First-principles data

(0 1 0)-oriented WTaGe2Si2 surface [Amm2], film thickness 9.3 Å / r²SCAN (remark: doubtful: it includes the strain energy of another functional's geometry) / surface formation energy: 2.1 J/m2
(11-20)-oriented GeSiCSn surface [P3m1], film thickness 5.6 Å / PBE+D3(BJ) (remark: doubtful: it includes the strain energy of another functional's geometry) / surface formation energy: 1.2 J/m2
(0001)-oriented beta-Si3N4 surface [P6_3/m], film thickness 4.4 Å / PET-OMat-S (machine-learned potential) / surface formation energy: 2.8 J/m2; vs experimental value: Si3N4 (phase not stated): mean surface energy 1.8 J/m² (powder, clean, not oxidised)
(1 0 0)-oriented WGe2 surface [I4/mmm], film thickness 5.0 Å / PBEsol / surface formation energy: 2.0 J/m2
(10-10)-oriented SnLi2F6 surface [P-31m], film thickness 17.5 Å / PET-MAD-S 1.6 (machine-learned potential) / surface formation energy: 0.4 J/m2
PdNiGe [P4/nmm], (100) surface, 7.3 Å film / RPBE (remark: doubtful: it includes the strain energy of another functional's geometry) / surface formation energy: 1.4 J/m2
(11-20)-oriented Zn5S3Se2 surface [R3m], film thickness 7.6 Å / LDA / surface formation energy: 0.5 J/m2
(11-20)-oriented CuPt-ordered In2AsSb surface, film thickness 4.5 Å / WC / surface formation energy: 0.4 J/m2
(1 0 0)-oriented PdCo3 surface [Imm2], film thickness 7.7 Å / LDA (remark: doubtful: it includes the strain energy of another functional's geometry) / surface formation energy: 3.0 J/m2
(0 1 0)-oriented Pd3Rb2Se4 surface [Fddd], film thickness 11.1 Å / PET-OMAD-S (machine-learned potential) / surface formation energy: 0.7 J/m2
(0 1 0)-oriented AlGa4PAs4 surface [Cm], film thickness 7.9 Å / LDA (remark: doubtful: it includes the strain energy of another functional's geometry) / surface formation energy: 0.9 J/m2
PtCoOSe [R3m], (11-20) surface, 4.6 Å film / PET-MAD-S 1.6 (machine-learned potential) / surface formation energy: 0.9 J/m2